Simulation summary

Crystal; Symmetry; System; Theory; E_strain [meV atom⁻¹]; Direction-averaged in-plane stress σip (positive for tension) [GPa]
14H-SiC; P3m1; +1% biaxial strain in the (0001) plane; PET-OMat-S (machine-learned potential); 3.640; 5.441